First-principles data

TiPt2Se6 (titanium platinum selenide) (space group P-3m1) ((0001) biaxial strain, ε = -2.4%) was studied in GFN1-xTB (tight binding), where its DOS near EF (about ±0.2 eV) equals 0.931 states/eV per atom, its strain energy equals 6.455 meV per atom and its average in-plane normal stress (+ tensile, − compressive) equals -2.159 GPa. Within SevenNet-0 (machine-learned potential), SnSi5C3Ge3 (space group P3m1) (remark: doubtful: it relaxed to a cell whose proportions differ from the given one's by over 8%) is found to have a shear modulus (VRH average) of 37.41 GPa, a Young's modulus (Voigt–Reuss–Hill average) of 100.2 GPa, a c11 of 145.2 GPa, a c12 of 75.12 GPa, a c13 of 76.28 GPa and a c33 of 198.7 GPa. Within SevenNet-0 (machine-learned potential), HfCo2PdSi4 (hafnium cobalt palladium silicide) (space group Pm) (remark: without LO-TO splitting) is found to have a highest phonon wavenumber at q = 0 (without LO–TO splitting) of 407 cm^-1. Within PET-OMAD-S (machine-learned potential), Cd2GeSiN4 (space group P21) is found to have a mean atomic volume of 12.4 Å³ per atom. A freestanding sheet of SnSSe (under an in-plane biaxial strain of +3%) was studied in PBE+SOC (remark: doubtful), where its ionization energy equals 6.24 eV. Within HSE06@PBE, Ca2OsH6 (calcium osmium hydride) (space group Fm-3m) (lattice parameters set to Sr2OsH6 values) is found to have a calculated energy band gap of 3.78 eV. Within DFT (r2SCAN), HfTi3Si2Ge2 (space group Pm) (-2.4% [100] uniaxial strain) is found to have a mean atomic volume of 15.8 Å³ per atom. CdZnCl2Br2 (space group Cm) (+3% (100) biaxial strain, out-of-plane dimension fixed) was studied in DFT-LDA, where its conduction-band effective mass equals 0.31 m_e.